DFT results

dissociation of adsorbed MoOCl into MoO* and Cl* on Si-terminated t-MoSi₂(112) (tetragonal) by harmonic transition-state theory on RPBE//rev-vdW-DF2 → base-10 logarithm of the forward reaction rate constant in s⁻¹ at 200 °C 4.8, base-10 logarithm of the forward reaction rate constant in s⁻¹ at 300 °C 6.1, base-10 logarithm of the forward reaction rate constant in s⁻¹ at 400 °C 7.1, log10 of the backward rate constant in site⁻¹ s⁻¹ at 300 °C and unit coverages 6.4
surface-bound CH₃CH₂CH₃ on aluminum-terminated Al₃Ta(110) by optB88-vdW//rev-vdW-DF2 (remark: the same calculation in rev-vdW-DF2 missed its lab check) → adsorption energy E_ads (negative = bound) -0.35 eV, formation energy (reference species: CH₄(g), H₂(g)) 0.98 eV